{"compound": "β-Si3N4(0001) with 6.0 NH2 and 6.0 NH per nm²", "system": "Cl atom (in Cl3Zr; bonded to Zr) of the adsorbed product of the step N-H* + ZrCl4 → N-ZrCl3* + HCl, coverage 0.67 per nm²", "method": "PBEsol ΔSCF on r2SCAN+rVV10 geometries", "remark": "its lab check passed, but had no case like this; the product may have lower forms", "Cl 2p3/2 binding energy (referenced to the vacuum level of the adsorbate-free surface, calibrated to one measured line) [eV]": 202.08}
{"compound": "amorphous InGaZnO4 generated with a cooling rate of 270 K/ps", "system": "In atom (bonded to 6 O; to 4 O without the defect; 3.00 Å from the defect) at interstitial H (charge +1; as a hydroxyl; nearest metals Zn at 2.4 Å, Zn at 2.6 Å, In at 2.7 Å, Ga at 3.0 Å and In at 3.0 Å)", "method": "DFT (r2SCAN)", "remark": "not checked against measurements; a learned potential made the glass; includes a lasting rearrangement of the glass; without the cell's charged background, about 0.2 eV higher per unit of positive charge; with the core hole its sign may differ", "initial-state In 1s core-level shift (CLS) from the mean In binding energy in the defect-free film [eV]": -0.40, "In 1s BE shift (initial state only, same atom, defective minus pristine) [eV]": -0.14}
{"compound": "a-SiO2 functionalized with OH at 4.1 groups/nm²", "system": "C atom (in C3H6O; bonded to 3 H and C; C-C 1.52 Å) of reacted acetone (inserted into a surface Si-O bond), coverage 0.69 per nm²", "method": "r2SCAN ΔSCF on r2SCAN+rVV10 geometries", "remark": "not checked against measurements; one small patch, and a learned potential made the glass; the surface is metastable, as it has a lower form; other products may be lower", "core-level C 1s binding-energy shift (relative to C bonded to 3 H and C in gaseous acetone) [eV]": -0.35, "initial-state part of the C 1s shift (relative to C bonded to 3 H and C in gaseous acetone) [eV]": 0.66, "final-state (screening) part of the C 1s shift (relative to C bonded to 3 H and C in gaseous acetone) [eV]": -1.01}
{"compound": "Re at the Σ17 (530)[001] symmetric tilt boundary in bcc Mo", "system": "one solute atom per 0.87 nm²", "method": "DFT (PBEsol)", "remark": "only its sign in r2SCAN was checked against measurements", "effect of solute on work of separation, per solute atom, Rice-Wang (positive = cohesion-enhancing, negative = embrittling), without solute rearrangement to other surface sites [eV]": 0.48}
{"compound": "the reaction H2O* + Cl* → HCl* + OH* on Mo/N-terminated β-Mo2N(001)", "method": "harmonic transition-state theory on r2SCAN+rVV10//rev-vdW-DF2", "remark": "the same calculation in rev-vdW-DF2 missed its lab check on barriers; a lower minimum lies just before the saddle", "log10 of the forward rate constant in site⁻¹ s⁻¹ at 200 °C and unit coverages": -0.9, "log10 of the forward rate constant in site⁻¹ s⁻¹ at 300 °C and unit coverages": 1.5, "log10 of the forward rate constant in site⁻¹ s⁻¹ at 400 °C and unit coverages": 3.2}
{"compound": "substrate-free HfO2 film with a thickness of 7 cation layers, cut parallel to the (011) plane of the polar Pca21 crystal", "system": "polar axis c, bare", "method": "r2SCAN on r2SCAN+rVV10 geometries", "remark": "not checked against measurements", "energy of the parent bulk crystal relative to the bulk monoclinic (P21/c) phase [meV per cation]": 61.7}
{"compound": "a shorted capacitor of polar (Pca21) HfO2 (001) between Mo-ended MoN(0001) electrodes", "system": "8 cation planes thick, NiAs-type MoN strained to fit the film, abrupt single-domain model, polarization counted from cubic fluorite", "method": "PBEsol on r2SCAN+rVV10 geometries", "remark": "the same calculation in HSE06 missed its lab check; the electrode is strained by up to 5.7%", "Φn (P pointing away from the interface) [eV]": 1.47, "Schottky barrier for electrons ΦBn (P toward the contact) [eV]": 1.89, "Schottky barrier for holes ΦBp (P away from the contact) [eV]": 2.94, "hole SBH at the interface on the head side of the polarization vector [eV]": 2.52}
{"compound": "wurtzite Ga0.75Sc0.25N with 8.33% B on the cation sublattice", "system": "stress-free, one quasi-random Ga32Sc12B4N48 cell", "method": "DFT-LDA", "remark": "the same calculation in r2SCAN+rVV10 missed its lab check", "high-frequency dielectric constant perpendicular to the c axis": 6.10, "ε∞,∥": 6.28}
{"compound": "the reaction NH3* + O* → NH2* + OH* on Si-terminated MnP-type RhSi(011) (axes b < a < c)", "method": "rev-vdW-DF2", "remark": "not checked against measurements", "ΔEr (each adsorbed species calculated separately) [eV]": -1.10}
{"compound": "iridium", "space_group": "Fm-3m, No. 225", "system": "(553) facet, unreconstructed, vicinal to (111)", "method": "LDA on rescaled PBEsol geometries", "remark": "not checked against measurements", "vacuum work function [eV]": 5.57, "experimental value": "Ir (phase not stated): work function = 5.4 eV (value at 0 K, vacuum thermionic emission)"}
{"compound": "(10-11) twin boundary in WC-type WC", "method": "DFT (r2SCAN)", "remark": "not checked against measurements", "γGB [J m-2]": 2.141, "ΔV/A [Å]": 0.24}
{"compound": "a-InGaZnO (In:Ga:Zn = 5:1:3)", "system": "Zn atom (bonded to 4 O; 3.02 Å from the defect) at interstitial H (charge -1; as H on metal; nearest metals In at 1.9 Å, In at 2.1 Å, Ga at 2.2 Å, Zn at 3.0 Å and Zn at 3.1 Å)", "method": "HSE06 on r2SCAN geometries", "remark": "such values missed their lab check; a learned potential made the glass; usually not the lowest form at this charge", "QCC C_Q for Zn-67 [MHz]": -22.8}
{"compound": "Sr3Al2Si2", "space_group": "Immm, No. 71", "system": "r2SCAN structure, axes a < b < c", "method": "r2SCAN + spin-orbit coupling", "resistivity–mean free path product for transport along a, constant-λ approximation [×10⁻¹⁶ Ω m²]": 24.4, "ρλ along the b axis at constant λ [×10⁻¹⁶ Ω m²]": 38.6, "resistivity–mean free path product for transport along c, constant-λ approximation [×10⁻¹⁶ Ω m²]": 440, "resistivity-mean free path product ρλ in the constant-λ approximation (from the orientationally averaged conductivity) [×10⁻¹⁶ Ω m²]": 43.4}
{"compound": "rhombohedral LN", "space_group": "R3c, No. 161", "system": "point defect P_Li", "method": "r2SCAN with HSE06 band edges", "remark": "a further charge may be stable", "most positive stable charge [e]": 4, "lowest thermodynamically stable charge state [e]": 0.00}
{"compound": "(La, Ta)-codoped t-HfO2 (P42/nmc) with dopants on 3.12% and 3.12% of cation sites, respectively", "system": "stress-free, one quasi-random Hf30LaTaO64 cell", "method": "hybrid DFT (HSE06)", "remark": "not checked against measurements; the tetragonal cell is distorted, and is tetragonal only on average", "theoretical energy band gap (counting any defect levels) [eV]": 5.67}
{"compound": "clean Ru(0001)", "system": "C atom (bonded to 3 H and C) of intact adsorbed EtSH, coverage 0.99 per nm²", "method": "r2SCAN on r2SCAN+rVV10 geometries", "remark": "at best metastable, as a reacted form is lower", "ground-state Bader charge of C [e]": 0.03, "final-state Bader charge of C, including the core-hole charge [e]": -1.13, "Bader electron gain ΔN of the adsorbate in response to core ionization (overestimates the transferred charge)": 0.49}
{"compound": "wurtzite ZnO", "space_group": "P63mc", "system": "Ag on Zn's site, with the pure elements as reservoirs", "method": "r2SCAN with HSE06 band edges + a polaron self-interaction correction", "remark": "not checked against measurements", "defect formation energy at mid-gap [eV]": 4.28, "ground-state defect charge for EF − EV = Eg/2 [e]": 0.00}
{"compound": "hydroxylated monoclinic ZrO2(-111) with 4.5 bridging OH nm⁻²", "system": "reaction MoCl5 → MoCl4* + Cl* at a full inhibitor layer of aniline (bound by aniline + OH* → C6H6N* + H2O; 2.3 per nm²), 1.33 nm² cell, gas at 10 Pa", "method": "transition-state theory on rev-vdW-DF2//r2SCAN+rVV10", "remark": "not checked against measurements; an unconfirmed saddle; other bonds change too; the product can fall back, so it assumes a further step that takes 1 s; with estimated vibrations", "log10 of the net rate per site in s⁻¹ at 250 °C, ignoring competing reactions": -0.6, "log10 of the net rate per site in s⁻¹ at 400 °C, ignoring competing reactions": -3.0, "log10 of the net rate per site in s⁻¹ at 550 °C, ignoring competing reactions": -5.0}
{"compound": "aluminum arsenide", "space_group": "F-43m, No. 216", "system": "intrinsic SF on (111), with 10×10²⁰ free electrons per cm³", "method": "DFT (r2SCAN)", "remark": "not checked against measurements", "fault energy per unit area [mJ/m²]": 53.9}
{"compound": "free pair of neutral tellurium and barium atoms", "system": "lowest electronic state found, relative to the separate atoms", "method": "scalar-relativistic ωB97M-V", "remark": "not checked against measurements", "pair potential V(r) at r = 0.35 Å [eV]": 10309.1, "pair potential V(r) at r = 0.4 Å [eV]": 7188.3, "pair potential V(r) at r = 0.45 Å [eV]": 5150.1, "pair potential V(r) at r = 0.5 Å [eV]": 3778.1, "pair potential V(r) at r = 0.6 Å [eV]": 2084.5, "pair potential V(r) at r = 0.7 Å [eV]": 1256.2}
{"compound": "isolated Mn⁰–Mn⁰ atom pair", "system": "lowest electronic state found, relative to the separate atoms", "method": "scalar-relativistic MP2", "remark": "not checked against measurements", "pair potential V(r) at r = 0.6 Å [eV]": 536.3, "pair potential V(r) at r = 0.7 Å [eV]": 283.8, "pair potential V(r) at r = 0.8 Å [eV]": 157.8, "pair potential V(r) at r = 0.9 Å [eV]": 88.57, "pair potential V(r) at r = 2.2 Å [eV]": 1.659}
{"compound": "missing O atom near the interface of amorphous SiO2 with amorphous InGaZnO4", "system": "1.3 Å into the amorphous InGaZnO4 from interface 1, at a site bonded to 1 Ga + 2 In", "method": "hybrid DFT (HSE06)", "remark": "one site in one model", "integrated spin density in charge state 0 [μ_B]": 0.00, "minimum Ga-In distance across the vacancy (q = 0) [Å]": 2.59}
{"compound": "RhCl3* + B* -> RhCl2* + BCl* on Rh (111)", "method": "r2SCAN+rVV10//rev-vdW-DF2", "remark": "this method puts whole depositions too far uphill; the slab's lower magnetic state isn't used", "ΔEr (each adsorbed species calculated separately) [eV]": -0.45}
{"compound": "one added water molecule (whole or as two hydroxyls) in amorphous In-Zn oxide (In:Zn = 5:1)", "system": "at a site beside a void where it rests at charge 0 as two hydroxyls, with O bonded to Zn at 2.00 Å, In at 2.27 Å, In at 2.28 Å, and O bonded to Zn at 2.10 Å, In at 2.20 Å, In at 2.22 Å, Fermi level at the conduction band minimum, against water vapour", "method": "DFT (r2SCAN)", "remark": "a learned potential made the glass; not checked against measurements, and a related check on crystals missed; without dispersion; one site in one model", "energy required to form the defect in charge state 0 [eV]": -1.66}